Computed values

An In atom (bonded to 5 O; 3.60 Å from the defect) at interstitial H (charge +1; as a hydroxyl; nearest metals In at 2.7 Å, In at 2.8 Å, Zn at 2.9 Å, In at 3.2 Å and In at 3.6 Å) in amorphous InGaZnO4 of low density (4.75 g/cm³) was studied in LAK on r2SCAN geometries (remark: such values missed their lab check, which had only other elements; a learned potential made the glass; includes a lasting rearrangement of the glass), where its QCC C_Q for In-115 equals 258 MHz.